DFT results

* α-cristobalite SiO₂(101) with single silanols (one OH per surface Si) at 4.9 per nm², reaction Sn-O-H* + HfCl4 → Sn-O-HfCl3* + HCl (next cycle's ligand exchange; following O-H* + SnCl4 → O-SnCl3* + HCl and then O-SnCl3* + H2O → O-SnCl2(OH)* + HCl and then O-SnCl2(OH)* + H2O → O-SnCl(OH)2* + HCl and then O-SnCl(OH)2* + H2O → O-Sn(OH)3* + HCl; the grafted Sn is bonded to one O and one OH of the surface), surface supercell of 1.63 nm²: ωB97M-V//r2SCAN+rVV10 (remark: not checked against measurements) adsorption energy before reaction (negative if bound) -1.87 eV, reaction energy (from the separated reactants to the separated products) -0.43 eV, reaction energy (from the separated reactants to the separated products, at the best site found) -0.69 eV, reaction energy (from the separated reactants to the adsorbed products, before desorption) -0.88 eV, desorption energy of the gaseous product 0.44 eV
* otherwise H-saturated Si(110), reaction Ge2H6(g) → Ge2H5* + H* (dissociative adsorption) at two top atoms that surface each other across a trough (bare Si and bare Si), surface supercell of 1.25 nm²: RPBE//r2SCAN+rVV10 (remark: not checked against measurements) adsorption energy before reaction (negative if bound) 0.24 eV, reaction energy (from the separated reactants to the product) -1.95 eV
* amorphous Si3N4 with 4.3 F and 4.3 NH per nm², etch step (*N)SiF3 + FNO(g) → *N(NO) + SiF4(g) (FNO breaking the last Si-N back bond; once the site has reacted with 2 HF), at the Si that starts bonded to F at 1.57, F at 1.58, F at 1.58 and N at 1.67 Å, whose 1.67 Å bond breaks, 1.16 nm² cell: RPBE//r2SCAN+rVV10 (remark: not checked against measurements; one patch of a glass that a learned potential made; one site of one small amorphous model; the surface is metastable, as it has a lower form) adsorption energy before reaction (negative if bound) 0.10 eV
* otherwise H-covered Si(001)-2×1, reaction SnH4(g) → SnH3* + H* (dissociative adsorption; SnH3 goes to the Ge atom and H to the Si atom) at the two atoms of one dimer (bare Si and bare Ge), 2.36 nm² cell: ωB97M-V//r2SCAN+rVV10 (remark: not checked against measurements) adsorption energy before reaction (negative if bound) -0.72 eV, reaction energy (from the separated reactants to the product) -2.62 eV
* clean Ge(001)-2×1 with +1.5% in-plane biaxial strain, reaction SiH2Cl2(g) → SiHCl2* + H* (dissociative adsorption) at the two atoms of one dimer (bare Ge and bare Ge), surface supercell of 2.64 nm²: rev-vdW-DF2//r2SCAN+rVV10 (remark: not checked against measurements) adsorption energy before reaction (negative if bound) -0.35 eV, reaction energy (from the separated reactants to the product) -1.33 eV